With binary-encounter-Bethe (BEB) theory on G0W0 levels//ωB97X-D3(BJ), we obtain for gaseous SiMe3(OtBu) (name: (tert-butoxy)trimethylsilane) (remark: not checked against measurements) a total electron-impact ionization cross section at 70 eV of 26.3 Å², a total electron-impact ionization cross section at 100 eV of 25.5 Å², a total electron-impact ionization cross section at 200 eV of 20.1 Å², a total electron-impact ionization cross section at 500 eV of 11.7 Å² and a total electron-impact ionization cross section at 1000 eV of 7.06 Å².

Calculations on gaseous GeHBr (name: bromogermylene) with binary-encounter-Bethe (BEB) theory on G0W0 levels//ωB97X-D3(BJ) (remark: not checked against measurements) yield a total electron-impact ionization cross section at 70 eV of 8.76 Å², a total electron-impact ionization cross section at 100 eV of 7.99 Å², a total electron-impact ionization cross section at 200 eV of 5.78 Å², a total electron-impact ionization cross section at 500 eV of 3.15 Å² and a total electron-impact ionization cross section at 1000 eV of 1.85 Å².

Calculations on gaseous Ir(CO) (name: carbonyliridium) with binary-encounter-Bethe (BEB) theory on G0W0 levels//ωB97X-D3(BJ) (remark: not checked against measurements) yield a total electron-impact ionization cross section at 70 eV of 10.6 Å², a total electron-impact ionization cross section at 100 eV of 10.3 Å², a total electron-impact ionization cross section at 200 eV of 8.32 Å², a total electron-impact ionization cross section at 500 eV of 4.99 Å² and a total electron-impact ionization cross section at 1000 eV of 3.05 Å².

With binary-encounter-Bethe (BEB) theory on G0W0 levels//ωB97X-D3(BJ), we obtain for gaseous PH(OMe) (name: hydrido(methoxo)phosphorus) (remark: not checked against measurements) a total electron-impact ionization cross section at 70 eV of 8.70 Å², a total electron-impact ionization cross section at 100 eV of 8.44 Å², a total electron-impact ionization cross section at 200 eV of 6.67 Å², a total electron-impact ionization cross section at 500 eV of 3.90 Å² and a total electron-impact ionization cross section at 1000 eV of 2.36 Å².

Calculations on gaseous AlFBr (name: bromofluoroaluminium) with binary-encounter-Bethe (BEB) theory on G0W0 levels//ωB97X-D3(BJ) (remark: not checked against measurements) yield a total electron-impact ionization cross section at 70 eV of 8.11 Å², a total electron-impact ionization cross section at 100 eV of 7.74 Å², a total electron-impact ionization cross section at 200 eV of 6.02 Å², a total electron-impact ionization cross section at 500 eV of 3.51 Å² and a total electron-impact ionization cross section at 1000 eV of 2.12 Å².

Calculations on gaseous ScH(OiPr)2 (name: hydridodiisopropoxoscandium) with binary-encounter-Bethe (BEB) theory on G0W0 levels//ωB97X-D3(BJ) (remark: not checked against measurements) yield a total electron-impact ionization cross section at 70 eV of 25.3 Å², a total electron-impact ionization cross section at 100 eV of 24.8 Å², a total electron-impact ionization cross section at 200 eV of 19.9 Å², a total electron-impact ionization cross section at 500 eV of 11.8 Å² and a total electron-impact ionization cross section at 1000 eV of 7.17 Å².

Calculations on gaseous RuOI (name: iodooxoruthenium) with binary-encounter-Bethe (BEB) theory on G0W0 levels//ωB97X-D3(BJ) (remark: not checked against measurements; a ground state's spin is unsure) yield a total electron-impact ionization cross section at 70 eV of 12.6 Å², a total electron-impact ionization cross section at 100 eV of 12.1 Å², a total electron-impact ionization cross section at 200 eV of 9.56 Å², a total electron-impact ionization cross section at 500 eV of 5.63 Å² and a total electron-impact ionization cross section at 1000 eV of 3.42 Å².

With binary-encounter-Bethe (BEB) theory on G0W0 levels//ωB97X-D3(BJ), we obtain for gaseous V(O)H2 (name: dihydridooxovanadium) (remark: not checked against measurements) a total electron-impact ionization cross section at 70 eV of 6.31 Å², a total electron-impact ionization cross section at 100 eV of 6.31 Å², a total electron-impact ionization cross section at 200 eV of 5.30 Å², a total electron-impact ionization cross section at 500 eV of 3.29 Å² and a total electron-impact ionization cross section at 1000 eV of 2.04 Å².

With binary-encounter-Bethe (BEB) theory on G0W0 levels//ωB97X-D3(BJ), we obtain for gaseous Sn(O2CH)2 (name: bis(formato)tin) (remark: not checked against measurements) a total electron-impact ionization cross section at 70 eV of 13.5 Å², a total electron-impact ionization cross section at 100 eV of 13.6 Å², a total electron-impact ionization cross section at 200 eV of 11.4 Å², a total electron-impact ionization cross section at 500 eV of 6.98 Å² and a total electron-impact ionization cross section at 1000 eV of 4.30 Å².

Calculations on gaseous PbI3 (name: lead triiodide) with binary-encounter-Bethe (BEB) theory on G0W0 levels//ωB97X-D3(BJ) (remark: not checked against measurements; too low, as an outer core shell is left out) yield a total electron-impact ionization cross section at 70 eV of 20.8 Å², a total electron-impact ionization cross section at 100 eV of 18.7 Å², a total electron-impact ionization cross section at 200 eV of 13.2 Å², a total electron-impact ionization cross section at 500 eV of 7.13 Å² and a total electron-impact ionization cross section at 1000 eV of 4.17 Å².

Calculations on gaseous AgCl(PH3) (name: chloro(phosphine)silver) with binary-encounter-Bethe (BEB) theory on G0W0 levels//ωB97X-D3(BJ) (remark: not checked against measurements) yield a total electron-impact ionization cross section at 70 eV of 14.4 Å², a total electron-impact ionization cross section at 100 eV of 13.9 Å², a total electron-impact ionization cross section at 200 eV of 11.0 Å², a total electron-impact ionization cross section at 500 eV of 6.51 Å² and a total electron-impact ionization cross section at 1000 eV of 3.96 Å².

With binary-encounter-Bethe (BEB) theory on G0W0 levels//ωB97X-D3(BJ), we obtain for gaseous ZnCpMe (name: (cyclopentadienyl)(methyl)zinc) (remark: not checked against measurements) a total electron-impact ionization cross section at 70 eV of 17.9 Å², a total electron-impact ionization cross section at 100 eV of 17.6 Å², a total electron-impact ionization cross section at 200 eV of 14.4 Å², a total electron-impact ionization cross section at 500 eV of 8.87 Å² and a total electron-impact ionization cross section at 1000 eV of 5.53 Å².

With binary-encounter-Bethe (BEB) theory on G0W0 levels//ωB97X-D3(BJ), we obtain for gaseous InCl2(NEtMe) (name: dichloro(ethylmethylamido)indium) (remark: not checked against measurements) a total electron-impact ionization cross section at 70 eV of 22.0 Å², a total electron-impact ionization cross section at 100 eV of 21.4 Å², a total electron-impact ionization cross section at 200 eV of 17.0 Å², a total electron-impact ionization cross section at 500 eV of 10.1 Å² and a total electron-impact ionization cross section at 1000 eV of 6.14 Å².

With binary-encounter-Bethe (BEB) theory on G0W0 levels//ωB97X-D3(BJ), we obtain for gaseous AlH(SH) (name: hydrido(sulfanyl)aluminium) (remark: not checked against measurements) a total electron-impact ionization cross section at 70 eV of 8.30 Å², a total electron-impact ionization cross section at 100 eV of 7.54 Å², a total electron-impact ionization cross section at 200 eV of 5.43 Å², a total electron-impact ionization cross section at 500 eV of 2.95 Å² and a total electron-impact ionization cross section at 1000 eV of 1.73 Å².

With binary-encounter-Bethe (BEB) theory on G0W0 levels//ωB97X-D3(BJ), we obtain for gaseous LaO(OH) (name: hydroxooxolanthanum) (remark: not checked against measurements) a total electron-impact ionization cross section at 70 eV of 11.0 Å², a total electron-impact ionization cross section at 100 eV of 10.8 Å², a total electron-impact ionization cross section at 200 eV of 8.72 Å², a total electron-impact ionization cross section at 500 eV of 5.20 Å² and a total electron-impact ionization cross section at 1000 eV of 3.17 Å².

Calculations on gaseous V(vinyl)4 (name: tetravinylvanadium) with binary-encounter-Bethe (BEB) theory on G0W0 levels//ωB97X-D3(BJ) (remark: not checked against measurements) yield a total electron-impact ionization cross section at 70 eV of 26.4 Å², a total electron-impact ionization cross section at 100 eV of 25.5 Å², a total electron-impact ionization cross section at 200 eV of 20.1 Å², a total electron-impact ionization cross section at 500 eV of 11.8 Å² and a total electron-impact ionization cross section at 1000 eV of 7.12 Å².

Calculations on gaseous AlH(OMe) (name: hydrido(methoxo)aluminium) with binary-encounter-Bethe (BEB) theory on G0W0 levels//ωB97X-D3(BJ) (remark: not checked against measurements) yield a total electron-impact ionization cross section at 70 eV of 8.58 Å², a total electron-impact ionization cross section at 100 eV of 8.22 Å², a total electron-impact ionization cross section at 200 eV of 6.41 Å², a total electron-impact ionization cross section at 500 eV of 3.72 Å² and a total electron-impact ionization cross section at 1000 eV of 2.24 Å².

Calculations on gaseous Hacac (name: acetylacetone (enol)) with binary-encounter-Bethe (BEB) theory on G0W0 levels//ωB97X-D3(BJ) (remark: not checked against measurements) yield a total electron-impact ionization cross section at 70 eV of 15.6 Å², a total electron-impact ionization cross section at 100 eV of 15.5 Å², a total electron-impact ionization cross section at 200 eV of 12.7 Å², a total electron-impact ionization cross section at 500 eV of 7.60 Å² and a total electron-impact ionization cross section at 1000 eV of 4.65 Å².

Calculations on gaseous MoO2Cl(NEtMe) (name: chloro(ethylmethylamido)dioxomolybdenum) with binary-encounter-Bethe (BEB) theory on G0W0 levels//ωB97X-D3(BJ) (remark: not checked against measurements) yield a total electron-impact ionization cross section at 70 eV of 21.3 Å², a total electron-impact ionization cross section at 100 eV of 21.2 Å², a total electron-impact ionization cross section at 200 eV of 17.2 Å², a total electron-impact ionization cross section at 500 eV of 10.3 Å² and a total electron-impact ionization cross section at 1000 eV of 6.31 Å².

With binary-encounter-Bethe (BEB) theory on G0W0 levels//ωB97X-D3(BJ), we obtain for gaseous Cu(OtBu) (name: (tert-butoxo)copper) (remark: not checked against measurements) a total electron-impact ionization cross section at 70 eV of 17.5 Å², a total electron-impact ionization cross section at 100 eV of 17.6 Å², a total electron-impact ionization cross section at 200 eV of 15.0 Å², a total electron-impact ionization cross section at 500 eV of 9.50 Å² and a total electron-impact ionization cross section at 1000 eV of 5.99 Å².

Calculations on gaseous C2Cl4 (name: tetrachloroethylene) with binary-encounter-Bethe (BEB) theory on G0W0 levels//ωB97X-D3(BJ) (remark: not checked against measurements) yield a total electron-impact ionization cross section at 70 eV of 16.9 Å², a total electron-impact ionization cross section at 100 eV of 16.3 Å², a total electron-impact ionization cross section at 200 eV of 12.6 Å², a total electron-impact ionization cross section at 500 eV of 7.27 Å² and a total electron-impact ionization cross section at 1000 eV of 4.37 Å².

Calculations on gaseous GaMe2(dmae) (name: (2-dimethylaminoethoxo)dimethylgallium) with binary-encounter-Bethe (BEB) theory on G0W0 levels//ωB97X-D3(BJ) (remark: not checked against measurements) yield a total electron-impact ionization cross section at 70 eV of 24.9 Å², a total electron-impact ionization cross section at 100 eV of 24.5 Å², a total electron-impact ionization cross section at 200 eV of 19.9 Å², a total electron-impact ionization cross section at 500 eV of 12.0 Å² and a total electron-impact ionization cross section at 1000 eV of 7.43 Å².

With binary-encounter-Bethe (BEB) theory on G0W0 levels//ωB97X-D3(BJ), we obtain for gaseous SeEt2 (name: diethylselenium) (remark: not checked against measurements) a total electron-impact ionization cross section at 70 eV of 17.0 Å², a total electron-impact ionization cross section at 100 eV of 16.1 Å², a total electron-impact ionization cross section at 200 eV of 12.3 Å², a total electron-impact ionization cross section at 500 eV of 7.04 Å² and a total electron-impact ionization cross section at 1000 eV of 4.22 Å².

With binary-encounter-Bethe (BEB) theory on G0W0 levels//ωB97X-D3(BJ), we obtain for gaseous Zn(OMe) (name: methoxozinc) (remark: not checked against measurements) a total electron-impact ionization cross section at 70 eV of 8.21 Å², a total electron-impact ionization cross section at 100 eV of 8.26 Å², a total electron-impact ionization cross section at 200 eV of 7.12 Å², a total electron-impact ionization cross section at 500 eV of 4.64 Å² and a total electron-impact ionization cross section at 1000 eV of 2.98 Å².